## ordered Hf0.5Zr0.5O2 in Pc, #7, interstitial In, ordered phase of the alloy, lowest-energy point on the hopping path
r2SCAN results
remark: depends on the cell's size; a rival form or path lies close; not checked against measurements
lowest principal value of the elastic dipole (positive if it expands the crystal) (charge +3, Fermi level at the valence band top): 25.3 eV
middle principal value of the elastic dipole (positive if it expands the crystal) (charge +3, Fermi level at the valence band top): 30.4 eV
highest principal value of the elastic dipole (positive if it expands the crystal) (charge +3, Fermi level at the valence band top): 47.8 eV

## sinoite (Si2N2O), Fe-on-Si substitution, most stable geometry for each charge state
HSE06 results
remark: the supercell may bias an open shell's anisotropy; not checked against measurements
lowest principal value of the elastic dipole (positive if it expands the crystal) (charge -2, Fermi level at the valence band top): 8.9 eV
middle principal value of the elastic dipole (positive if it expands the crystal) (charge -2, Fermi level at the valence band top): 15.0 eV
highest principal value of the elastic dipole (positive if it expands the crystal) (charge -2, Fermi level at the valence band top): 19.6 eV

## bixbyite In2O3 in Ia-3, interstitial F next to interstitial H, in its lowest form at each charge
HSE06 results
remark: the supercell may bias an open shell's anisotropy; not checked against measurements
lowest principal value of the elastic dipole (positive if it expands the crystal) (charge +1, Fermi level at the valence band top): 5.7 eV
middle principal value of the elastic dipole (positive if it expands the crystal) (charge +1, Fermi level at the valence band top): 13.3 eV
highest principal value of the elastic dipole (positive if it expands the crystal) (charge +1, Fermi level at the valence band top): 15.5 eV

## polar orthorhombic HfO2 in Pca21, #29, N–Ti defect pair (N_O–Ti_Hf), most stable geometry for each charge state
HSE06 results
remark: not checked against measurements
lowest principal value of the elastic dipole (positive if it expands the crystal) (charge +3, Fermi level at the valence band top): -4.6 eV
middle principal value of the elastic dipole (positive if it expands the crystal) (charge +3, Fermi level at the valence band top): 0.2 eV
highest principal value of the elastic dipole (positive if it expands the crystal) (charge +3, Fermi level at the valence band top): 9.8 eV

## rutile GeO2 in P42/mnm, N on O's site next to a vacancy of O, in its lowest form at each charge
HSE06 results
remark: the supercell may bias an open shell's anisotropy; not checked against measurements
lowest principal value of the elastic dipole (positive if it expands the crystal) (charge +2, Fermi level at the valence band top): -1.7 eV
middle principal value of the elastic dipole (positive if it expands the crystal) (charge +2, Fermi level at the valence band top): 11.6 eV
highest principal value of the elastic dipole (positive if it expands the crystal) (charge +2, Fermi level at the valence band top): 15.1 eV

## bromellite (BeO), Cu–vacancy defect pair (Cu_Be–V_Be), ground-state configuration along the migration path
PBEsol results
remark: a rival form or path lies close; the supercell may bias an open shell's anisotropy; not checked against measurements
lowest principal value of the elastic dipole (positive if it expands the crystal) (charge -2, Fermi level at the valence band top): 5.8 eV
middle principal value of the elastic dipole (positive if it expands the crystal) (charge -2, Fermi level at the valence band top): 21.7 eV
highest principal value of the elastic dipole (positive if it expands the crystal) (charge -2, Fermi level at the valence band top): 23.1 eV

## β-Si3N4 in P63/m, #176, interstitial Au, most stable geometry for each charge state
r2SCAN results
remark: not checked against measurements
lowest principal value of the elastic dipole (positive if it expands the crystal) (charge -1, Fermi level at the valence band top): 7.4 eV
middle principal value of the elastic dipole (positive if it expands the crystal) (charge -1, Fermi level at the valence band top): 9.3 eV
highest principal value of the elastic dipole (positive if it expands the crystal) (charge -1, Fermi level at the valence band top): 9.3 eV

## alpha-quartz SiO2 in P3221, #154, interstitial Ge, ground-state configuration along the migration path
HSE06 results
remark: not checked against measurements
lowest principal value of the elastic dipole (positive if it expands the crystal) (charge +2, Fermi level at the valence band top): -1.7 eV
middle principal value of the elastic dipole (positive if it expands the crystal) (charge +2, Fermi level at the valence band top): 1.1 eV
highest principal value of the elastic dipole (positive if it expands the crystal) (charge +2, Fermi level at the valence band top): 6.8 eV